| Compound | Case | Functional | Remark | Result |
|---|---|---|---|---|
| non-crystalline In–Ga–Zn oxide with [In]:[Ga]:[Zn] = 3:1:1 | O atom (bonded to 3 In and 1 Zn; 3.92 Å from the defect) at an O vacancy (charge +2; the missing O was bonded to 3 In; nearest metals In at 2.2 Å, In at 2.5 Å, In at 3.1 Å, Ga at 3.5 Å and In at 3.5 Å) | HSE06 on r2SCAN geometries | such values missed their lab check; a learned potential made the glass | quadrupole coupling C_Q of ¹⁷O -2.64 MHz |
| amorphous In-Ga-Zn oxide (In:Ga:Zn = 2:3:1) | O atom (bonded to 1 In and 2 Ga; 4.00 Å from the defect) at interstitial H (charge +1; as a hydroxyl; nearest metals Ga at 2.4 Å, Ga at 2.5 Å, Ga at 3.2 Å, Ga at 3.2 Å and In at 3.5 Å) | LAK on r2SCAN geometries | such values missed their lab check; a learned potential made the glass; includes a lasting rearrangement of the glass | quadrupole coupling C_Q of ¹⁷O 3.25 MHz |
| amorphous Ga-Zn oxide (Ga:Zn = 1:2) | O atom (bonded to 1 Ga and 2 Zn at 1.80 to 1.97 Å), defect-free, quenched sample 7 | r2SCAN with semicore states | such values missed their lab check; a learned potential made the glass | quadrupole coupling C_Q of ¹⁷O 4.13 MHz |
| amorphous Ga-Zn oxide (Ga:Zn = 1:1) | O atom (neighbours Ga at 1.87 Å (which has 3 O), Zn at 1.91 Å (4 O), Zn at 1.96 Å (4 O); 2.74 Å from the defect) at an O vacancy holding one H (charge -1; as H on metal; the missing O was bonded to 2 Ga and 1 Zn; nearest metals Zn at 1.7 Å, Ga at 1.7 Å, Ga at 2.1 Å, Zn at 3.4 Å and Ga at 3.5 Å) | DFT (r2SCAN) | such values missed their lab check; a learned potential made the glass; metals trap two of the electrons | quadrupole coupling C_Q of ¹⁷O 4.86 MHz; field-gradient asymmetry η 0.40 |
| non-crystalline Ga2O3 | O atom (bonded to 4 Ga; 2.59 Å from the defect) at an O vacancy (charge +2; the missing O was bonded to 3 Ga; nearest metals Ga at 1.9 Å, Ga at 1.9 Å, Ga at 2.0 Å, Ga at 3.1 Å and Ga at 3.2 Å) | DFT (r2SCAN) | such values missed their lab check; a learned potential made the glass | quadrupole coupling C_Q of ¹⁷O -3.85 MHz; field-gradient asymmetry η 0.46 |
| amorphous indium-zinc oxide (5:1 In:Zn) | O atom (bonded to 3 In and 1 Zn at 2.05 to 2.34 Å), defect-free, quenched sample 5 | r2SCAN with semicore states | such values missed their lab check; a learned potential made the glass | quadrupole coupling C_Q of ¹⁷O 3.53 MHz |
| non-crystalline In–Ga–Zn oxide with [In]:[Ga]:[Zn] = 1:1:2 | O atom (bonded to 1 In and 3 Zn; 3.06 Å from the defect) at interstitial H (charge -1; as H on metal; nearest metals Zn at 1.7 Å, Zn at 1.8 Å, Zn at 2.8 Å, Zn at 3.0 Å and In at 3.0 Å) | LAK on r2SCAN geometries | such values missed their lab check; a learned potential made the glass; usually not the lowest form at this charge | quadrupole coupling C_Q of ¹⁷O 2.14 MHz |
| amorphous indium-zinc oxide (2:1 In:Zn) | O atom (bonded to 2 In and 1 Zn; 3.14 Å from the defect) at an O vacancy (charge +2; the missing O was bonded to 3 In; nearest metals In at 2.4 Å, In at 2.5 Å, Zn at 2.8 Å, In at 3.2 Å and In at 3.4 Å) | DFT (r2SCAN) | such values missed their lab check; a learned potential made the glass | quadrupole coupling C_Q of ¹⁷O 3.87 MHz; field-gradient asymmetry η 0.79 |
| amorphous indium-zinc oxide (1:3 In:Zn) | O atom (bonded to 1 In and 3 Zn; 2.91 Å from the defect) (the lower in coupling of 2 such) at an O vacancy holding two H (charge 0; as two H on metals; the missing O was bonded to 4 Zn; nearest metals Zn at 1.7 Å, Zn at 2.0 Å, Zn at 2.5 Å, Zn at 3.1 Å and Zn at 3.4 Å) | LAK on r2SCAN geometries | such values missed their lab check; a learned potential made the glass; includes a lasting rearrangement of the glass | quadrupole coupling C_Q of ¹⁷O 1.10 MHz |
| non-crystalline In–Ga–Zn oxide with [In]:[Ga]:[Zn] = 1:3:6 | O atom (bonded to 1 Ga and 3 Zn; 2.68 Å from the defect) at interstitial H (charge +1; as a hydroxyl; nearest metals Zn at 2.3 Å, Zn at 2.4 Å, Zn at 2.5 Å, Ga at 2.8 Å and Zn at 2.8 Å) | LAK on r2SCAN geometries | such values missed their lab check; a learned potential made the glass | quadrupole coupling C_Q of ¹⁷O 1.98 MHz |
| non-crystalline In2O3 | O atom (bonded to 4 In; 3.90 Å from the defect) at an O vacancy with one H 3.3 Å away (charge -1; as H on metal; the missing O was bonded to 3 In; the metals nearest to the vacant site are In at 1.4 Å, In at 1.9 Å, In at 2.3 Å, In at 3.1 Å and In at 3.8 Å) | LAK on r2SCAN geometries | such values missed their lab check; a learned potential made the glass; metals trap two of the electrons, and in HSE06 such forms are almost never as stable as charge +1 | quadrupole coupling C_Q of ¹⁷O 2.39 MHz |
| amorphous indium-zinc oxide (1:1 In:Zn) | O atom (bonded to 1 In and 3 Zn; 3.08 Å from the defect) at interstitial H (charge -1; as a hydroxyl; nearest metals In at 2.6 Å, Zn at 2.6 Å, In at 2.6 Å, In at 2.9 Å and Zn at 2.9 Å) | DFT (r2SCAN) | such values missed their lab check; a learned potential made the glass; metals trap two of the electrons, and in HSE06 such forms are almost never as stable as charge +1; includes a lasting rearrangement of the glass | quadrupole coupling C_Q of ¹⁷O 2.34 MHz; field-gradient asymmetry η 0.70 |
| amorphous In-Ga oxide (In:Ga = 1:2) | O atom (bonded to 1 In and 3 Ga; 3.09 Å from the defect) at an O vacancy (charge +2; the missing O was bonded to 2 In and 1 Ga; nearest metals Ga at 2.0 Å, In at 2.1 Å, In at 2.5 Å, In at 3.0 Å and In at 3.2 Å) | DFT (r2SCAN) | such values missed their lab check; a learned potential made the glass | quadrupole coupling C_Q of ¹⁷O -3.30 MHz; field-gradient asymmetry η 0.60 |
| non-crystalline In–Ga–Zn oxide with [In]:[Ga]:[Zn] = 4:1:1 | O atom (bonded to 4 In; 3.57 Å from the defect) at an O vacancy (charge 0; the missing O was bonded to 3 In; nearest metals In at 1.5 Å, In at 2.3 Å, In at 2.8 Å, In at 3.8 Å and In at 3.9 Å) | DFT (r2SCAN) | such values missed their lab check; a learned potential made the glass; includes a lasting rearrangement of the glass | quadrupole coupling C_Q of ¹⁷O -1.52 MHz; field-gradient asymmetry η 0.35 |
| amorphous In-Ga-Zn oxide (In:Ga:Zn = 1:2:1) | O atom (bonded to 1 In and 2 Ga; 3.61 Å from the defect) at interstitial H (charge +1; as a hydroxyl; nearest metals Ga at 2.4 Å, Ga at 2.8 Å, Ga at 2.8 Å, Zn at 2.8 Å and Ga at 2.9 Å) | HSE06 on r2SCAN geometries | such values missed their lab check; a learned potential made the glass; includes a lasting rearrangement of the glass | quadrupole coupling C_Q of ¹⁷O 6.02 MHz |
| non-crystalline In–Ga–Zn oxide with [In]:[Ga]:[Zn] = 5:1:6 | O atom (bonded to 1 In, 1 Ga and 1 Zn; 2.75 Å from the defect) at interstitial H (charge -1; as a hydroxyl; nearest metals Zn at 2.5 Å, Zn at 2.6 Å, Ga at 2.7 Å, In at 2.7 Å and In at 2.8 Å) | DFT (r2SCAN) | such values missed their lab check; a learned potential made the glass; it may ionize in a larger cell; metals trap two of the electrons, and in HSE06 such forms are almost never as stable as charge +1; includes a lasting rearrangement of the glass | quadrupole coupling C_Q of ¹⁷O 3.50 MHz; field-gradient asymmetry η 0.33 |